{"compound": "beta-Si3N4 (0001) with 6.0 OH and 6.0 NH groups per nm²", "system": "tricarbonyl(trimethylenemethane)ruthenium adsorbed, 1.50 nm² surface unit cell", "method": "optB88-vdW//r2SCAN+rVV10", "remark": "not checked against measurements; the slab has a lower form", "molecular adsorption energy (negative if bound) [eV]": -0.70}
{"compound": "Sc/F co-doped o-HfO2 (nonpolar Pbcn, Sc on 3.12% of cation sites, F on 1.56% of anion sites)", "system": "0 GPa, Hf31ScO63F quasirandom supercell, single configuration", "method": "r2SCAN+rVV10", "remark": "not checked against measurements", "theoretical band gap (counting any defect levels) [eV]": 5.37}
{"compound": "MoSi2", "space_group": "I4/mmm", "system": "randomly placed B atoms on Si sites, 3.2 defects per 100 lattice sites, i.e. 5% of the Si sublattice, static lattice, directionally averaged", "method": "r2SCAN + Kubo-Greenwood on PBEsol geometries", "remark": "not checked against measurements; over 15% unsure, as the sampled cells differ; the extrapolation to zero broadening is over 20% unsure; the cells have too few levels near the Fermi level for a sure extrapolation; may be somewhat high, as the method gives the perfect crystal a resistivity too; the host has few or slow carriers, so it may be off severalfold", "residual resistivity [μΩ cm]": 19.8, "residual resistivity per defect concentration [μΩ cm per % of sites]": 6.2}
{"compound": "amorphous Nb2O5", "system": "one Ar atom, at one cell's bottleneck, in a ring of 7 Nb and 7 O atoms, centred 1.86 Å from the nearest atom of the undisturbed glass, closest contact Ar to O 2.46 Å", "method": "r2SCAN+rVV10", "remark": "not checked against measurements; a learned potential made the glass; bonds of the glass change", "barrier to permeation (highest point of the easiest path through the glass, relative to the free gas) [eV]": 2.29, "barrier to diffusion (highest point of the easiest path through the glass, relative to the lowest site) [eV]": 2.47, "zero-point correction to the barrier to permeation [eV]": 0.03}